- Ag2FeSnS4 (I-42m): r2SCAN meta-GGA nearest neighbours (Fe–S) 2.32 Å, nearest neighbours (Sn–S) 2.44 Å, nearest neighbours (Ag–S) 2.54 Å
- calcium silver antimonide CaAgSb (Pnma), (101) surface plane, terminated by Sb over Ca: r2SCAN meta-GGA work function 2.87 eV
- barium magnesium arsenide BaMg₅As₄ (P3̄m1), Nd atom occupying a Ba lattice site (Nd_Ba): HSE06 hybrid DFT (remark: 4f levels left out) transition level above valence band (+1/0) 1.37 eV, transition level below conduction band (+1/0) 0.02 eV
- CdZnS2 (Pmc21), Li on Cd's site, in the growth that favours it most: r2SCAN with HSE06 band edges formation energy with Fermi level at valence band top (charge +1) 1.08 eV, formation energy with Fermi level at valence band top (charge 0) 1.15 eV, formation energy with Fermi level at valence band top (charge -1) 1.40 eV
- (101̄1) MgMn(CO₃)₂ surface (R3̄), terminated by half a plane of MgO₂ over CO, from the bulk band edges: r2SCAN+U ionization energy 6.11 eV
- ordered In₀.₇₅Al₀.₂₅As (P4̄3m), vacancy on the As sublattice (V_As), in the growth that favours it most: r2SCAN+rVV10 with HSE06 band edges (remark: further charges may be stable) formation energy with Fermi level in mid gap 2.08 eV
- NiAsO2 (P2/c): r2SCAN meta-GGA volume 11.5 Å³/atom
- MgGa₂GeN₄ (I4̄2m), Al atom occupying a Mg lattice site (Al_Mg): r2SCAN with HSE06 band edges transition level above valence band (+1/0) 3.39 eV, transition level below conduction band (+1/0) 0.03 eV
- half-Heusler HoPdBi, C atom occupying a Bi lattice site (C_Bi), in the growth that favours it most: r2SCAN with HSE06 band edges formation energy with Fermi level at valence band top (charge 0) 4.42 eV, formation energy with Fermi level at valence band top (charge -1) 4.43 eV
- TaPdTe2 (P21/c): r2SCAN+rVV10 exfoliation energy 24.5 meV/Å², exfoliation energy 81 meV/atom, layer states at Fermi level 0.41 per eV per atom, layer work function 4.47 eV, layer thickness between outermost nuclei 4.81 Å
- nickel platinum iridium oxide NiPtIrO₆ (P3̄1c): r2SCAN meta-GGA magnetisation 0.12 T, spin polarisation at Fermi level -82 %
- barium niobium oxide Ba₄Nb₂O₉ (P6₃/m), La atom occupying a Ba lattice site (La_Ba), site 2b at 0 0 0: r2SCAN with HSE06 band edges emission width at 300 K (hole capture at charge -3) 0.44 eV
- (100) Pb₃O(OH)₂I₂ surface (C2/m), terminated by I over Pb: r2SCAN meta-GGA outer atoms move out from slab middle (I) -0.30 Å
- Ga3AlN4 (Cm), Si on Ga's site, site 2a at 0 0 0: DD-RSH-CAM (remark: further charges may be stable) transition level above valence band (+1/0) 4.23 eV, transition level below conduction band (+1/0) 0.04 eV
- alpha-tungsten monoboride (I4₁/amd), dilute Rh dopant: r2SCAN meta-GGA (remark: it replaces W) heat of solution at saturation 0.98 eV, change of volume -0.3 Å³ per solute atom
- Ca₃Zn₂Al₄ intermetallic (C2/m), (201̄) surface plane, terminated by half a plane of Ca over Zn: r2SCAN meta-GGA work function 2.87 eV